Calculated properties

Pca2_1 Hf0.5Zr0.5O2 (011) slab in vacuum (6 cation layers), polar axis c, Hf and Zr in alternate planes, with 3 H2O taken up on each face and 1 × (H⁺ taken off on the positive face and H⁺ added on the negative face) per 37 Å² cell by one-shot HSE06 on r2SCAN+rVV10 orbitals and geometries (remark: not checked against measurements; some molecules are loosely bound and turn easily; sensitive to the arrangement of H) → change in ionization potential relative to the bare film (from the bulk VBM, averaged over both surfaces) -0.30 eV
isolated slab with 6 metal-atom layers built from bulk P21/c HfO2 in the (001) orientation, with 1 NH3 taken up on each face per 26 Å² cell by one-shot HSE06 on r2SCAN+rVV10 orbitals and geometries (remark: not checked against measurements; sensitive to the arrangement of H) → change in ionization potential relative to the bare film (from the bulk VBM, averaged over both surfaces) -1.35 eV
free-standing α-Al2O3(11-20) thin film (corundum, R-3c, 6 cation layers), indexed on a 4.8 × 4.8 × 13.0 Å cell, with 2 H2O taken up on each face per 36 Å² cell by one-shot HSE06 on r2SCAN+rVV10 orbitals and geometries (remark: not checked against measurements; sensitive to the arrangement of H) → change in ionization potential relative to the bare film (from the bulk VBM, averaged over both surfaces) -2.33 eV
unsupported (-201) thin film of β-phase (C2/m) Ga2O3 with a thickness of 6 cation layers, indexed on a 12.2 × 3.0 × 5.8 Å cell, 2×1 cell, with 2 HCl taken up on each face per 45 Å² cell by one-shot HSE06 on r2SCAN+rVV10 orbitals and geometries (remark: not checked against measurements; sensitive to the arrangement of H) → change in ionization potential relative to the bare film (from the bulk VBM, averaged over both surfaces) 0.36 eV